First-principles data

[vdW-DF2] trisilylamine adsorbed on W(110), with half a layer of O in threefold hollows (2×1), molecularly adsorbed at 0.88 per nm² (remark: not checked against measurements; at best metastable, as a reacted form is lower in r2SCAN+rVV10): ΔE_ads (negative means binding) = -0.63 eV
[r2SCAN + T-matrix and Boltzmann transport] cubic AlSb, In substitutional on Al (InAl), uncharged (remark: this method missed its lab check): lattice thermal conductivity κ_L (300 K, 1e17 defects/cm³) = 62.7 W m-1 K-1, k_L (300 K, defect conc. 1e18 cm⁻³) = 61.5 W m-1 K-1, k_L (300 K, defect conc. 1e19 cm⁻³) = 53.6 W m-1 K-1, 300 K lattice thermal conductivity at a defect density of 1E20 cm-3 = 31.6 W m-1 K-1, κ_L at 300 K with 1 × 10²¹ defects/cm³ = 12.7 W m-1 K-1
[r2SCAN with HSE06 band edges] beta-MoSi2 (P6222, No. 180), S substitutional on Si (SSi) (remark: an unsure finite-size correction; a charge may not be stable; unreliable, as a larger cell changes the relaxation energy greatly; this method missed its lab check on levels): Franck-Condon shift d_FC for capture of an electron by a center of charge +1 = 0.19 eV, average vibrational quantum for electron capture by a centre of charge +1 = 21 meV
[transition-state theory on r2SCAN+rVV10 (no better than guessing on published processes)] bare Mo(110) surface relative to amorphous SiO2 with 4.1 OH nm⁻², initial uptake of Mo(CO)6 after the inhibitor ethanol (100 Pa; a layer with a one-molecule gap in each cell wherever it stays), precursor supplied at 10 Pa (remark: this method missed its lab check on sticking probabilities; first steps on ideal surfaces, not a film's selectivity; one patch of a glass that a learned potential made; the slab has a lower form; this approach missed its lab check on selectivity; uptake on Mo(110) is rough): decadic logarithm of the uptake rate ratio r(Mo(110))/r(SiO2) at 150 °C = 9.9, decadic logarithm of the uptake rate ratio r(Mo(110))/r(SiO2) at 250 °C = 8.8, decadic logarithm of the uptake rate ratio r(Mo(110))/r(SiO2) at 350 °C = 8.1
[LDA on r2SCAN+rVV10 geometries] free-standing (011) slab of polar orthorhombic (Pca21) Hf0.5Zr0.5O2 with 8 cation layers, c as the polar axis, Hf layers alternating with Zr layers, 37 Å² surface cell with 2 H⁺ bound to the negative side and 2 OH⁻ to the positive side (remark: not checked against measurements; sensitive to the arrangement of H): vacuum level difference between the polar faces (positive minus negative) = 0.80 eV
[r2SCAN+rVV10] a rearranged form of amorphous Si3N4 with NH2 and NH, after adsorbing 1.7 HF per nm², 1.16 nm² cell (remark: a rebuilt layer, which a real surface needn't reach; one patch of a glass that a learned potential made): average Bader charge, before surface modification, on surface N atoms that receive 1 added H = -1.98 e, mean atoms-in-molecules (AIM) Bader charge after the modification for surface N having 1 added H in its coordination shell = -1.56 e, initial mean bond distance to back-bonded Si neighbours, intact bonds, for surface N that takes up 1 added H = 1.751 Å, mean N–Si back-bond length after modification, intact back bonds of surface N bonded to 1 added H = 1.726 Å
[PBEsol + Boltzmann transport with a constant relaxation time] Chevrel phase LiMo6S8, structure optimized with r2SCAN (remark: the same calculation in r2SCAN missed its lab check on Hall coefficients for a constant mean free path): ordinary Hall coefficient R_0 at 295 K in a weak field parallel to a (negative for electron-like carriers) = 1.47 ×10⁻¹⁰ m³/C, low-field ordinary Hall coefficient R_H at 295 K for B ∥ c = -0.326 ×10⁻¹⁰ m³/C, directional mean of the ordinary Hall coefficient for ω_cτ ≪ 1 at 295 K (R_H < 0 for electrons) = 0.873 ×10⁻¹⁰ m³/C
[ωB97M(2) with measured sublimation enthalpies] reaction Ru(EtCp)(dmpd)(g) + 22/3 H2(g) → Ru(s) + 16/3 C2H4(g) + 10/3 CH4(g), dmpd: 2,4-dimethylpentadienyl (remark: the same calculation in ωB97M-V missed its lab check): ΔH(298 K) of reaction = -0.66 eV